## Zr2WO7 (C2/c)
the learned potential PET-MAD, at its own relaxed structure and not DFT's results
V_0 (MLIP-relaxed structure): 14.94 Å³/atom
MLIP formation energy (MLIP-relaxed structures): -3.070 eV/atom
energy relative to competing phases from a machine-learning potential at its own optimized geometries: 108 meV per atom

## YSi2N3 (Cmc2_1)
the learned potential PET-MAD, at its own relaxed structure and not DFT's results
V_0 (MLIP-relaxed structure): 12.82 Å³/atom
MLIP formation energy (MLIP-relaxed structures): -1.141 eV/atom
energy relative to competing phases from a machine-learning potential at its own optimized geometries: 310 meV per atom